{"compound": "Sc4Ni2Rh", "space_group": "R-3m", "method": "DFT-r2SCAN", "incompressibility [GPa]": 97}
{"compound": "NaCrP2S6", "space_group": "P21/c", "method": "DFT-r2SCAN", "V_zz at the Na nucleus [×10²¹ V/m²]": 0.72, "η_Q(Na)": 0.81, "unsigned quadrupole coupling constant (QCC) of Na [MHz]": 1.82, "highest-frequency Na NQR line [MHz]": 1.00, "V_zz at the Cr nucleus [×10²¹ V/m²]": 1.48, "η_Q(Cr)": 0.88}
{"compound": "ZnGe2VO6", "space_group": "P21/c", "method": "r²SCAN+U", "heat of formation [eV atom⁻¹]": -1.93}
{"compound": "KTl2CaCl5", "space_group": "Cmc21", "method": "r²SCAN+rVV10", "heat of formation [eV atom⁻¹]": -1.93}